Calculated properties

PBEsol run on rutile-type zirconium(IV) oxide finished: lattice parameter along the a axis = 4.854 Å, c lattice constant = 3.243 Å, density = 5.356 g cm⁻³, mean nearest-neighbour (NN) spacing = 2.098 Å, shortest interatomic contact = 2.098 Å; vs observed: ZrO2 (phase not stated): density = 6.1 g/cm³ (structural zirconia ceramic)